Computed values

TiN(111) with a complete NH monolayer at the would-be N positions, surface N atom (bonded to 3 Ti, and to Mg of the adsorbate; level with the adsorbate-free surface's top heavy atom) beside the adsorbed product of the step N-H* + MgCp2 → N-Mg(C5H5)* + CpH, surface coverage 1.08 nm⁻² | PBEsol ΔSCF on r2SCAN+rVV10 geometries (remark: its lab check passed, but had no case like this; an idealized termination; the product may have lower forms) | N 1s binding energy (referenced to the Fermi level, calibrated to one measured line): 395.95 eV | nitrogen 1s core-electron binding energy shift (ΔCEBE) from the same level in the substrate: -1.48 eV
amorphous SiO2 with 4.1 F atoms/nm², N atom (bonded to 2 C and Hf, and to Si of the surface) of intact adsorbed Hf(NEt2)4, surface coverage 0.69 nm⁻² | PBEsol ΔSCF on r2SCAN+rVV10 geometries (remark: its lab check passed, but had no case like this; one small patch, and a learned potential made the glass; the surface is metastable, as it has a lower form) | N 1s BE (vs. E_vac of the adsorbate-free surface, one-point calibration to experiment): 404.85 eV
bare (0001) face of beta-Si3N4, N atom (bonded to 2 C and W, and to Si of the surface; one of 2 alike) of intact adsorbed W(NtBu)2(NMe2)2, surface coverage 0.67 nm⁻² | r2SCAN ΔSCF on r2SCAN+rVV10 geometries (remark: its lab check passed, but had no case like this; the surface is metastable, as it has a lower form; partly dissociated, with a bond stretched by over 18%) | N 1s BE (vs. E_vac of the adsorbate-free surface, one-point calibration to experiment): 404.78 eV | nitrogen 1s core-electron binding energy shift (ΔCEBE) from the same level in the substrate: 2.14 eV | initial-state part of BE(N 1s) − BE(substrate N 1s): 2.30 eV | final-state relaxation term in BE(N 1s) − BE(substrate N 1s): -0.16 eV
am-HfO2 with a surface OH concentration of 6.7 per nm², N atom (in C6H18N3Zr; bonded to 2 C and Zr; one of 3 alike) of the adsorbed product of the step O-H* + Zr(NMe2)4 → O-Zr(NMe2)3* + HNMe2, surface coverage 0.84 nm⁻² | PBEsol ΔSCF on r2SCAN+rVV10 geometries (remark: its lab check passed, but had no case like this; one small patch, and a learned potential made the glass; the product may have lower forms) | N 1s BE (vs. E_vac of the adsorbate-free surface, one-point calibration to experiment): 401.98 eV
pristine W(110), N atom (bonded to C and N, and to 2 W of the surface) of intact adsorbed benzotriazole, surface coverage 0.88 nm⁻² | PBEsol ΔSCF on r2SCAN+rVV10 geometries (remark: its lab check passed, but had no case like this) | N 1s binding energy (referenced to the Fermi level, calibrated to one measured line): 399.79 eV
bare Ir(111), N atom (in a molecule with no bond to the surface; bonded to H and 2 Si) of intact adsorbed SiMe3(NHSiMe3), coverage 0.98 per nm² | RPBE ΔSCF on r2SCAN+rVV10 geometries (remark: its lab check passed, but had no case like this; at best metastable, as a reacted form is lower) | N 1s binding energy (referenced to the Fermi level, calibrated to one measured line): 396.77 eV
hydroxylated anatase TiO2(001) surface (4.7 terminal OH/nm²), N atom (in C5H9N2, which has no bond to the surface; bonded to 3 C; one of 2 alike) of reacted 1,3-dimethylimidazol-2-ylidene (turned into C5H9N2 (with H from the slab, with no bond to the surface)), surface coverage 0.78 nm⁻² | HSE06 ΔSCF on r2SCAN+rVV10 geometries (remark: the real surface's full reconstruction is left out; other products may be lower) | N 1s BE (vs. E_vac of the adsorbate-free surface, one-point calibration to experiment): 407.97 eV
hydroxylated m-ZrO2(-111) slab with 4.5 bridge-bonded OH per nm² of surface, N atom (bonded to 3 C, and to Zr of the surface) of intact adsorbed NMe3, surface coverage 0.75 nm⁻² | HSE06 ΔSCF on r2SCAN+rVV10 geometries (remark: its lab check passed, but had no case like this) | N 1s BE (vs. E_vac of the adsorbate-free surface, one-point calibration to experiment): 404.56 eV
adsorbate-free cubic-phase TaN(100) with structural distortion, surface N atom (bonded to 5 Ta, and to W of the adsorbate; 0.5 Å below the adsorbate-free surface's top heavy atom) beside intact adsorbed WF6, surface coverage 0.65 nm⁻² | RPBE ΔSCF on r2SCAN+rVV10 geometries (remark: its lab check passed, but had no case like this; the thin slab distorts; the surface is metastable, as it has a lower form; a lower magnetic state wasn't used; the slab is probably too thin, so it may be 0.4 eV off; a bond of the surface opens) | N 1s binding energy (referenced to the Fermi level, calibrated to one measured line): 397.59 eV | nitrogen 1s core-electron binding energy shift (ΔCEBE) from the same level in the substrate: -0.86 eV
pristine Pt(111), N atom (bonded to 2 C and Hf, and to Pt of the surface; one of 3 alike) of intact adsorbed HfCp(NMe2)3, surface coverage 0.94 nm⁻² | r2SCAN ΔSCF on r2SCAN+rVV10 geometries (remark: its lab check passed, but had no case like this) | N 1s binding energy (referenced to the Fermi level, calibrated to one measured line): 398.76 eV
bare (10-10) face of AlN, surface N atom (bonded to 3 Al, and to Hf of the adsorbate; level with the adsorbate-free surface's top heavy atom) beside intact adsorbed Hf(NEtMe)4, surface coverage 0.59 nm⁻² | r2SCAN ΔSCF on r2SCAN+rVV10 geometries (remark: its lab check passed, but had no case like this; partly dissociated, with a bond stretched by over 18%; at best metastable, as a reacted form is lower) | N 1s BE (vs. E_vac of the adsorbate-free surface, one-point calibration to experiment): 400.84 eV | nitrogen 1s core-electron binding energy shift (ΔCEBE) from the same level in the substrate: -0.27 eV | initial-state part of BE(N 1s) − BE(substrate N 1s): -0.15 eV | final-state relaxation term in BE(N 1s) − BE(substrate N 1s): -0.12 eV
bare amorphous Al2O3, N atom (bonded to 2 C, and to Al of the surface) of intact adsorbed pyridine, coverage 0.90 per nm² | HSE06 ΔSCF on r2SCAN+rVV10 geometries (remark: one small patch, and a learned potential made the glass; a bond of the surface opens; less sure, as electrons probably drifted into a level that the hole pulls down) | N 1s BE (vs. E_vac of the adsorbate-free surface, one-point calibration to experiment): 406.86 eV